Computed values

| compound | case | functional | length of the new Si-O bond in the product [Å] |
|---|---|---|---|
| hydroxylated α-Al2O3(0001), with 15.3 bridging OH per nm² | reaction O-Si(SiCl3)Cl2* + H2O → O-Si(SiCl3)Cl(OH)* + HCl (co-reactant's ligand exchange; following O-H* + Si2Cl6 → O-Si(SiCl3)Cl2* + HCl; the grafted Si is bonded to one O and two OH of the surface; SiCl3 = trichlorosilyl), lateral cell size 1.37 nm² | r²SCAN+rVV10 | 1.72 |